Crystal, Symmetry, System, experiment, Functional, Remark, Result
GaGe2Sb, No. 122, -, -, MACE-MPA-0 (machine-learned potential), -, mean atomic volume 26.7 Å3/atom
AgAlSiS4, No. 82, +0.5% biaxial strain in the (001) plane, -, HSE06 hybrid DFT, -, calculated minimum direct band gap 4.275 eV
Na2LiMoF6, No. 225, -, -, r2SCAN meta-GGA, without LO-TO splitting, ω_max(Γ) 594 cm⁻¹
B4AlSb3As2, No. 44, -, -, r2SCAN meta-GGA, -, mean atomic volume 18.1 Å3/atom
CaIrRuGe2, I-4m2, -, -, DFT (PBEsol), -, electronic DOS in a window of about ±0.2 eV centered on the Fermi energy 0.497 states/eV per atom; G_Hill 63.04 GPa; isotropic Young's modulus in the Voigt–Reuss–Hill (VRH) scheme 162.1 GPa; elastic stiffness c11 219.8 GPa; elastic stiffness c12 89.51 GPa; elastic stiffness c13 84.20 GPa
IrRuCuAl, F-43m, -, -, DFT (PBEsol), -, electron-phonon resistivity at 300 K 18.3 μΩ cm
HgZn3S3Se, No. 160, -, -, B3LYP, -, softest optical mode frequency at q = 0 (negative if unstable) 31.76 cm⁻¹
SrSbAsO6, No. 149, -, -, optPBE-vdW, -, G_Hill 51.22 GPa; isotropic Young's modulus in the Voigt–Reuss–Hill (VRH) scheme 131.6 GPa; elastic stiffness c11 232.8 GPa; elastic stiffness c12 101.7 GPa; elastic stiffness c13 51.33 GPa
SrIrZnGa, No. 160, -, -, DFT (PBEsol), -, E_f -0.35 eV atom⁻¹
SrO, P63mc, -, SrO (Fm-3m): band gap 5.8 eV, EV93, -, calculated energy gap 3.27 eV
Mo2SnN, No. 160, -, -, DFT (PBEsol), -, electronic DOS in a window of about ±0.2 eV centered on the Fermi energy 0.633 states/eV per atom; average vF 3.504 10⁵ m/s; unscreened plasma energy averaged over polarisation directions 4.333 eV; basal-plane Drude plasma energy ħω_p 4.558 eV; Drude plasma energy ħω_p along the c axis 3.842 eV; orientation-averaged ρλ product 10.82 10⁻¹⁶ Ω m²
SrZnCdF6, No. 149, -, -, r2SCAN+D4, -, direction-averaged optical dielectric constant 2.205; long-wavelength index of refraction (isotropic average) 1.485; refractive index difference ne − no -0.038
Mg3La, No. 221, -, -, DFT (PBEsol), -, electronic DOS in a window of about ±0.2 eV centered on the Fermi energy 1.163 states/eV per atom; average vF 3.181 10⁵ m/s
BaPd2P4, I4/mmm, -, -, BEEF-vdW, -, electronic DOS in a window of about ±0.2 eV centered on the Fermi energy 0.265 states/eV per atom
CsClF, No. 139, -, -, DFT (PBEsol), doubtful, directional harmonic mean hole mass ⟨1/mh*⟩⁻¹ 4.346 m_0
Ti3TaO, No. 221, -, -, DFT (PBEsol), -, mean atomic volume 14.0 Å3/atom